First-principles data

crystal & symmetry & functional & enthalpy of formation [eV/atom] \\
\hline
tetragonal Y$_5$BTe$_4$ & I4/m & r2SCAN+rVV10 & -1.38 \\
monoclinic ordered MgSnSb$_{1.875}$As$_{0.125}$ & C2 & HSEsol & -0.20 \\
tetragonal Mg$_2$MnIr$_5$B$_2$ (magnesium manganese iridium boride) & P4/mbm & r²SCAN & -0.53 \\
Sc4SnN3 & P63/mmc & r²SCAN & -1.80 \\